{"compound": "C4H6N2O6", "space_group": "P-1", "method": "r2SCAN+rVV10", "average QTAIM atomic volume of C [Å^3]": 4.3, "average QTAIM atomic volume of H [Å^3]": 2.0, "average QTAIM atomic volume of O [Å^3]": 16.5, "average QTAIM atomic volume of N [Å^3]": 13.3}
{"compound": "Ta2Nb3O12", "space_group": "Pbcn", "method": "r2SCAN meta-GGA", "Fermi-level DOS including spin-orbit effects [per eV per atom]": 0.33, "cohesive energy Ec including the spin-orbit interaction [eV atom⁻¹]": 6.87}
{"compound": "La4Bi2PS", "space_group": "Imma", "method": "r2SCAN+rVV10", "La 5d contribution to N(EF) in states per eV per La atom": 0.52, "La 4f contribution to N(EF) in states per eV per La atom": 0.079, "Bi 6s contribution to N(EF) in states per eV per Bi atom": 0.001, "Bi 6p contribution to N(EF) in states per eV per Bi atom": 0.11, "P 3p contribution to N(EF) in states per eV per P atom": 0.073, "S 3p contribution to N(EF) in states per eV per S atom": 0.040}
{"compound": "Sc₃AgAl₃Si₂", "space_group": "#189", "method": "r2SCAN meta-GGA", "Drude plasma frequency [eV]": 3.39, "rms Fermi velocity ⟨v_F²⟩^(1/2) [×10⁵ m/s]": 3.77, "ρ·λ [×10⁻¹⁶ Ω m²]": 17.3, "minimum plasma energy ħω_p [eV]": 2.30, "ωp,max [eV]": 3.83, "ρ0λ along the best axis [×10⁻¹⁶ Ω m²]": 13.8}
{"compound": "KMoO(PO₄)Cl", "space_group": "#129", "method": "r2SCAN+U shifted to the HSE06 gap", "refractive index for 589 nm light polarised normal to the c axis": 1.75, "RI at 589 nm (along c)": 1.92}
{"compound": "alpha-Ga", "method": "r2SCAN meta-GGA", "ε′(633 nm)": 8.5, "ε2 at 633 nm": 33}
{"compound": "SrCaSn", "space_group": "#216", "method": "r2SCAN shifted to the HSE06 gap", "α at 589 nm (direct transitions only) [per μm]": 14, "η_max of an ideal 0.5 μm thick solar cell (direct transitions only) [%]": 31.3}
{"compound": "ordered CuSe₁.₅S₀.₅", "space_group": "#6", "method": "r2SCAN meta-GGA", "ε″ (interband, 0.5 eV)": 17, "ε″ (interband, 0.75 eV)": 17, "ε″ (interband, 1 eV)": 11, "ε″ (interband, 1.25 eV)": 6.1, "ε″ (interband, 1.5 eV)": 4.2, "ε″ (interband, 2 eV)": 3.9}
{"compound": "Cs₂LiTaSe₄", "space_group": "#70", "method": "r2SCAN+rVV10", "volume [Å³/atom]": 34.2}
{"compound": "LaRh₂GeSb", "space_group": "#129", "method": "r2SCAN meta-GGA", "La 5d contribution to N(EF) in states per eV per La atom": 0.64, "La 4f contribution to N(EF) in states per eV per La atom": 0.069, "Rh 4d contribution to N(EF) in states per eV per Rh atom": 0.59, "Ge 4s contribution to N(EF) in states per eV per Ge atom": 0.020, "Ge 4p contribution to N(EF) in states per eV per Ge atom": 0.32, "Sb 5s contribution to N(EF) in states per eV per Sb atom": 0.014}
{"compound": "SrMgCo₂Ge₂", "space_group": "#164", "method": "r2SCAN meta-GGA", "single-crystal elastic constant C11 [GPa]": 167, "single-crystal elastic constant C12 [GPa]": 40.3, "single-crystal elastic constant C13 [GPa]": 19.4, "single-crystal elastic constant C33 [GPa]": 135, "single-crystal elastic constant C44 [GPa]": 41.9, "single-crystal elastic constant C14 [GPa]": 15.9}
{"compound": "Li₂AgAsI₆", "space_group": "#146", "method": "r2SCAN+rVV10", "volume [Å³/atom]": 31.3}